First-principles data

r2SCAN+rVV10 predicts that the reaction Ga-O-H* + SiMe3(NMe2) → Ga-O-SiMe3* + HNMe2 (next cycle's ligand exchange; following O-H* + GaMe3 → O-GaMe2* + CH4 and then O-GaMe2* + H2O → O-GaMe(OH)* + CH4 and then O-GaMe(OH)* + H2O → O-Ga(OH)2* + CH4; the grafted Ga is bonded to one O and one OH of the surface) on α-cristobalite SiO2(101) with 4.9 single silanols per nm² (1.63 nm² cell) (remark: the starting surface has a lower form) has a Δμ_⊥ per cell after the step vs. the surface before it (positive outward, any gas product removed) of 0.14 e Å.